As measured, TiPd2 (I4/mmm) has a = 3.24, c = 8.48 Å (MoSi2 type). r2SCAN predicts that TiPd2 (space group I4/mmm, #139) has a lattice constant a of 3.247 Å, a c-axis lattice parameter of 8.668 Å, a density ρ of 9.476 g/cc, an average nearest-neighbor distance of 2.670 Å, a shortest bond length from Pd to its first coordination sphere of 2.670 Å and a maximum first-shell bond length around palladium of 3.247 Å.
PET-MAD-S 1.6 (machine-learned potential) gives KSbTe2 (space group R3m, #160) a bulk modulus of 26 GPa.
PBEsol gives Hg3Zn4S7 (space group I-4m2, #119) a softest optical mode frequency at q = 0 (negative if unstable) of 13.50 1/cm, a lattice thermal conductivity at 300 K, averaged over x, y and z of 3.064 W m-1 K-1, a κph(300 K) perpendicular to the c axis of 3.830 W m-1 K-1 and an average lattice thermal conductivity of the isotopically pure crystal at 300 K of 3.135 W m-1 K-1.
r2SCAN gives Ca2AuBi (space group Fm-3m, #225) (biaxially strained by -2.25% in the (001) plane, cell otherwise fixed) (remark: without LO-TO splitting) an ω_max(Γ) of 188 1/cm.